First-principles data

1. Sc2GeTe4 [C2/m]: r2SCAN λ (r2SCAN, electron doping of 0.1 e/atom) 0.45, logarithmic moment ω$_{log}$ of the r2SCAN Eliashberg spectral function at a doping level of 0.1 e⁻/atom 8.7 meV, superconducting critical temperature T$_{c}$ at an electron doping of 0.1 per atom (anisotropic theory, r2SCAN) 0.7 K, r2SCAN superconducting transition temperature at a doping of 0.1 electrons per atom 0.6 K
2. trigonal Ba1 O3 Sr2 [No. 164]: r2SCAN λ (r2SCAN, electron doping of 0.1 e/atom) 0.40, logarithmic moment ω$_{log}$ of the r2SCAN Eliashberg spectral function at a doping level of 0.1 e⁻/atom 17.4 meV, superconducting critical temperature T$_{c}$ at an electron doping of 0.1 per atom (anisotropic theory, r2SCAN) 0.8 K, r2SCAN superconducting transition temperature at a doping of 0.1 electrons per atom 0.8 K